Experimentally, unstrained GeO2 (rutile, P42/mnm) has a band gap of 4.6 eV. We ran GGA-PBE on tetragonal germanium(IV) oxide (+0.5% biaxial strain parallel to (001)) and found that its calculated min. direct gap is 1.167 eV.

We ran revPBE on K2AgTaS4 in Fddd (remark: doubtful) and found that its me* is 1.76 mₑ.

We ran r²SCAN on wurtzite Si₀.₅Ge₀.₅ (+2.4% biaxial strain parallel to (0001)) and found that its lowest q = 0 optical phonon frequency ν_opt (minus sign if imaginary) is 79.29 cm^-1.

When AlBiSc₂O₆ in R3 (shear strain of +6.75% between the [11-20] and [0001] directions) is calculated with LDA, the calculated min. direct gap is 2.551 eV.